ScTaO4 in Cmmm / r2SCAN / theoretical smallest direct gap 3.071 eV